First-principles data

arsenic-doped silicon (Fd-3m) with a substitutional dopant concentration of 7.7×10²⁰ cm⁻³ (1.56 at.%), periodic array of neutral dopants, at the undoped r2SCAN lattice, no spin-orbit coupling | LAK on r2SCAN geometries (remark: not checked against measurements) | ratio of free-electron concentration to dopant concentration 1
gaseous Cp, name: cyclopentadienyl radical | binary-encounter-Bethe (BEB) theory on Hartree-Fock orbitals with an ωB97M-V threshold (remark: not checked against measurements) | electron-impact ionisation rate coefficient for Maxwellian electrons at kT = 2 eV 4.1e-16 m³/s | electron-impact ionisation rate coefficient for Maxwellian electrons at kT = 3 eV 2.7e-15 m³/s | electron-impact ionisation rate coefficient for Maxwellian electrons at kT = 5 eV 1.5e-14 m³/s | electron-impact ionisation rate coefficient for Maxwellian electrons at kT = 10 eV 7.5e-14 m³/s